Task: estimate the HSE06 ΔSCF on r2SCAN+rVV10 geometries result for a surface Si atom (bonded to 3 Si, and to Hf of the adsorbate; 0.2 Å above the adsorbate-free surface's top heavy atom) beside the adsorbed product of the step Si-H* + Hf(NEtMe)4 → Si-Hf(NEtMe)3* + HNEtMe on H-terminated Si(100)-(2×1) (one H per dimer atom) (coverage 0.85 per nm²) (remark: its lab check passed, but had no case like this; the product may have lower forms).
Answer: Si 2p3/2 core ionization energy (relative to the vacuum level of the surface with no adsorbate, calibrated using one experimental peak) 103.61 eV and Si 2p3/2 CLS relative to the substrate component -0.30 eV

Task: estimate the harmonic transition-state theory on r2SCAN+rVV10//rev-vdW-DF2 result for the reaction BN* → B* + N* on Si-terminated C54-TiSi2(111) (remark: the same calculation in rev-vdW-DF2 missed its lab check on barriers; the surface itself rearranges; the barrier may be too low, as DFT didn't follow the whole path).
Answer: log10 k_f(200 °C) in s⁻¹ -1.8, log10 k_f(300 °C) in s⁻¹ 0.8, log10 k_f(400 °C) in s⁻¹ 2.7 and log10 of the reverse rate constant in s⁻¹ at 300 °C, per site at unit coverages -0.1

Q: What does PBE0-D3(BJ)//ωB97X-D3(BJ) give for the gas-phase dissociative electron attachment e⁻ + Ta(O)H(OiPr)2 → TaH(OiPr)2 + O⁻ (remark: not checked against measurements; a ground state's spin is unsure)?
A: The minimum energy thermochemically required for the reaction at 0 K is 6.86 eV.

Task: estimate the r2SCAN ΔSCF on HSE06 geometries result for a C atom (bonded to 1 H at 1.10 Å and 3 Si at 1.87 to 1.88 Å; 0.2 Å into the 4H-SiC from the interface) in a stack of 4H-SiC(1-100) with an overlayer of SiO2 (remark: atoms' shifts narrowly missed their lab check; one small model of the interface).
Answer: C 1s core-level shift with respect to the mean binding energy in the 4H-SiC interior 0.25 eV

Q: What does PBEsol give for Mo-site S at the symmetric tilt grain boundary with (114) boundary plane and [1-10] tilt axis in C11b MoSi2 (one solute atom per 0.81 nm²) (remark: not checked against measurements; the fracture surfaces are metastable)?
A: The Rice-Wang change in work of separation per solute atom, solute at its most stable site on either fracture surface (negative if embrittling) is -4.18 eV.

Task: estimate the r²SCAN result for substitutional Ta on the Ti site in amorphous TiSi (mean over sites) (remark: a learned potential made the glass).
Answer: Ta Bader charge 0.64 e, volume of the Bader basin of Ta 16.8 Å³, atomic magnetic moment of Ta 0.0 μ_B and minimum interatomic distance to Ta 2.59 Å

Task: estimate the r²SCAN result for an O atom (bonded to 2 In, 1 Ga and 1 Zn; 2.58 Å from the defect) at an O vacancy (charge +2; the missing O was bonded to 2 Ga and 1 Zn; nearest metals Ga at 2.1 Å, Zn at 2.2 Å, Ga at 2.6 Å, Zn at 3.0 Å and In at 3.2 Å) in non-crystalline InGaZnO4 (remark: such values missed their lab check; a learned potential made the glass).
Answer: C_Q(¹⁷O) -3.03 MHz and electric-field-gradient (EFG) asymmetry η 0.16

Task: estimate the LC-ωPBE-D3(BJ)/SMD//B3LYP-D4 with no outer waters and a literature proton hydration energy result for the aqueous equilibrium [Ru(C6H5O7)(H2O)3] ⇌ [Ru(C6H5O7)(OH)(H2O)2]⁻ + H⁺ (ligand, in any protonation state: citrate) (remark: the same calculation in ωB97M-V/SMD missed its lab check; the method's mean absolute error on like measurements is 4.1 log units).
Answer: acidity constant pK_a at 25 °C 5.9

Q: What does RPBE give for a Hf vacancy in HfAl3 [I4/mmm, tetragonal] (D022 structure) (remark: the same calculation in r2SCAN missed its lab check on diffusion in compounds)?
A: The effective E_f of the defect in stoichiometric material at 300 °C is 1.82 eV.

Q: What does r2SCAN on r2SCAN+rVV10 geometries give for an N atom (bonded to 2 C and Si) of intact adsorbed SiH2(NMe2)2 on clean NiSi(010) (Pnma setting, b the shortest axis) (coverage 0.89 per nm²) (remark: the thin slab distorts; the surface is metastable, as it has a lower form; the hole is probably overscreened in this small cell)?
A: The final-state Bader charge of N, including the core-hole charge is -1.34 e and the change in adsorbate Bader electron population from the ground state to the core-hole state (overestimates electron transfer) is 0.58.

Task: estimate the r2SCAN+rVV10 result for the reaction InCp → In* + C5H5* (InCp = (cyclopentadienyl)indium) on Mo (110), bare (1.12 nm² cell) (remark: this method missed its lab check on barriers; a higher saddle may lie on the way; the adsorbed molecule has a nearly broken bond).
Answer: ΔE‡ (from the adsorbed state) 0.13 eV

Q: What does transition-state theory on ωB97M-V//PBE0-D3(BJ) give for the gas-phase reaction AlH3(NMe3) → AlH(NMe3) + H2 (remark: not checked against measurements)?
A: The log10 of the high-pressure-limit rate constant in s⁻¹ at 200 °C is -16.6, the log10 of the high-pressure-limit rate constant in s⁻¹ at 300 °C is -11.2 and the log10 of the high-pressure-limit rate constant in s⁻¹ at 400 °C is -7.5.

Q: What does ωB97M-V//ωB97X-D3(BJ) give for the gas-phase dissociation TaF5(AsH3)⁺ (in loosely held pieces) → TaF4(AsH3) + F⁺ (remark: not checked against measurements)?
A: The E_diss at 0 K is 13.92 eV.

Q: What does optB86b-vdW on r2SCAN geometries give for a Co atom occupying a Ti lattice site in Al3Ti [I4/mmm, tetragonal] (remark: not checked against measurements)?
A: The E_sol(Co), μ_Co = E_bulk(Co), μ_Ti = E_bulk(Ti) is 1.32 eV.

Q: What does HSE06+rVV10 on r2SCAN+rVV10 geometries give for an Pb adatom on suspended graphene containing a divacancy (DV) (remark: not checked against measurements; the highest hop lies on one face, not in the crossing; leaving the opening costs more)?
A: The permeation barrier across the sheet, referenced to the lowest-energy site is 1.20 eV.

Task: estimate the DD-PBE0 on HSE06 geometries result for a Fe atom occupying a Si lattice site in 4H-SiC (4H polytype, charge 0, spin 2, on the hexagonal site of Si, about Cs symmetry, nucleus: Si with 4 C at 1.87 to 1.89 Å, 3.1 Å from the atom with the most spin, mean of 4 alike).
Answer: ∫(ρ↑ − ρ↓) dV over the atom's Voronoi cell 0.022 electrons

Task: estimate the DD-r2SCAN result for a nitrogen–silicon divacancy in sinoite (Si2N2O) (in its lowest form at each charge) (remark: the supercell may bias an open shell's anisotropy; not checked against measurements).
Answer: formation energy sensitivity to equibiaxial tensile strain in the (001) plane for the defect with charge 0, ∂E_form/∂ε -26 meV/% and dE_f/dε (uniaxial stress ∥ [100], tensile ε > 0, q = 0) -76 meV/%

Q: What does HSE06-D3(BJ)//r2SCAN+rVV10 give for the reaction Co* + AlCl3(g) → [1 Al in Co's place, with 1 Cl adsorbed]* + CoCl2(g) at a top Co atom (originally bonded to 5 O) on (100)-oriented CoO with a clean surface (1.42 nm² cell) (remark: not checked against measurements)?
A: The reaction energy of the conversion is -1.23 eV.

Task: estimate the HSE06 on r2SCAN geometries result for an In atom (bonded to 6 O; 3.31 Å from the defect) at interstitial H (charge -1; as a hydroxyl; nearest metals Zn at 2.2 Å, Zn at 2.4 Å, Zn at 2.4 Å, In at 2.6 Å and Zn at 2.7 Å) in amorphous In-Zn-O with In:Zn = 1:3 (remark: such values missed their lab check, which had only other elements; a learned potential made the glass; it may ionize in a larger cell; metals trap two of the electrons, and in HSE06 such forms are almost never as stable as charge +1; includes a lasting rearrangement of the glass).
Answer: C_Q (e²qQ/h) of ¹¹⁵In -300 MHz

Q: What does scalar-relativistic r2SCAN give for a neutral Mg atom interacting with a neutral Cl atom in vacuum (lowest electronic state found, relative to the separate atoms) (remark: not checked against measurements)?
A: The interatomic potential at 0.9 Å is 80.99 eV, the interatomic potential at 1 Å is 56.22 eV, the interatomic potential at 1.1 Å is 39.27 eV, the interatomic potential at 1.2 Å is 26.67 eV, the interatomic potential at 1.3 Å is 17.12 eV and the interatomic potential at 1.4 Å is 10.11 eV.

Q: What does r2SCAN+rVV10 give for a free-standing (001) slab of polar orthorhombic (Pca21) ZrO2 with 2 cation layers (polar axis c, with 1 × (F⁻ added on the positive face and O replaced by F on the negative face) per 27 Å² cell, faces named by its polarization as cut) (remark: not checked against measurements; the film left that phase as it relaxed, and what it became depends on the search)?
A: The eff. coordination no., cation layer 1 from the positive-polarization side is 4.7 and the eff. coordination no., cation layer 2 from the positive-polarization side is 5.8.

Q: What does ωB97M-V/SMD//B3LYP-D4 with no outer waters give for the dication [In(C3H6NO3)(H2O)4]²⁺ in water (octahedral, singlet, ligand bound by 1 amine N and 1 carboxyl O, protonated at alcohol O; ligand, in any protonation state: L-serinate)?
A: The ligand carboxyl O–In Wiberg bond order is 0.39, the Wiberg bond index between In and the amine N of the ligand is 0.38, the min. In–O(aqua) Wiberg bond order (WBO) is 0.30 and the WBI_max(In–OH₂) is 0.32.

Task: estimate the PW6B95-D3(BJ)//ωB97X-D3(BJ) result for the product complex of the gas-phase reaction MoH2Cp2 + Si(OSiH3)3 → MoHCp2 + SiH(OSiH3)3 (doublet; second reactant: a molecular model of an E′ centre, which is a threefold Si with an unpaired electron; surface modeled: silica) (remark: not checked against measurements).
Answer: enthalpy change from the free reactants at 298 K -156.3 kJ mol⁻¹

Task: estimate the rev-vdW-DF2 result for solid Al(C11H24N3)3 (C11H24N3 has SMILES CCN(CC)C(=NC(C)C)[N-]C(C)C) (molecular crystal, space group C2/c, 2 formula units per primitive cell, hypothetical packing copied from the In analogue) (remark: this method missed its lab check on differences between like compounds; this functional's sublimation energies depend on the pseudopotentials).
Answer: static-lattice sublimation energy 161.0 kJ mol⁻¹, sublimation enthalpy at 298 K, estimated as the static lattice energy magnitude minus 2RT 156.0 kJ mol⁻¹, cohesive energy of the crystal relative to unrelaxed molecules 174.6 kJ mol⁻¹ and negative of the monomer deformation energy in the crystal (−E_def) -13.6 kJ mol⁻¹